[SevenNet-0 (machine-learned potential)] Ir8Ru in I4/mmm, #139 (remark: without LO-TO splitting): highest phonon wavenumber at q = 0 (without LO–TO splitting) = 153 cm^-1
[GGA-PBEsol] Al2PtBa in R3m, #160 (remark: without LO-TO splitting): highest phonon wavenumber at q = 0 (without LO–TO splitting) = 353 cm^-1